DFT results

Q: What does HSE06 hybrid DFT give for CuBiS in #1 (remark: doubtful: it includes the strain energy of another functional's geometry)?
A: The formation energy is -0.19 eV/atom.

Task: estimate the LAK result for MgPbZn2Te4 in #38 (remark: doubtful: it includes the strain energy of another functional's geometry).
Answer: formation energy -0.54 eV/atom

Task: estimate the r2SCAN meta-GGA result for PdTa2O6 in #113.
Answer: formation energy -2.41 eV/atom

Q: What does MS-PBEl give for CsRbAs2O5 in #1 (remark: doubtful: it includes the strain energy of another functional's geometry)?
A: The formation energy is -1.48 eV/atom.